Simulation summary

| crystal | symmetry | method | result |
|---|---|---|---|
| La6SiAs2S3 | C2/m | r²SCAN+rVV10 | electrons per atom (filled shells, La 5d) 2.0; electrons per atom (filled shells, La 4f) 0.2; band centre from the Fermi level (filled shells, La 4f) -2.21 eV; electrons per atom (filled shells, Si 3p) 3.0; band centre from the Fermi level (filled shells, Si 3p) -1.23 eV; electrons per atom (filled shells, As 4s) 1.5 |
| Pb3SbCl3 | P2_1/m | r²SCAN+rVV10 | mean Bader charge (Pb) 0.97 e; mean Bader charge (Sb) -0.77 e; mean Bader charge (Cl) -0.71 e |
| BaRuGe | P4/nmm | r²SCAN+rVV10 | electrons per atom (filled shells, Ba 5p) 5.9; band centre from the Fermi level (filled shells, Ba 5p) -13.98 eV; electrons per atom (filled shells, Ru 4d) 7.7; band centre from the Fermi level (filled shells, Ru 4d) -2.12 eV; electrons per atom (filled shells, Ge 4s) 1.5; band centre from the Fermi level (filled shells, Ge 4s) -8.81 eV |
| MgAg2Zn | I-4m2 | DFT (r2SCAN) | nearest neighbours (Ag–Zn) 2.79 Å; nearest neighbours (Mg–Ag) 2.79 Å |